4H-SiC (P63mc), vanadium replacing Si, 4H, site Si_k, q = -1, 2S = 2 by PBEsol (remark: from a small supercell, whose images affect the defect strongly) → distance from V to C (the 3 nearest C) 1.99 Å, distance from V to C (the 4th nearest C) 2.05 Å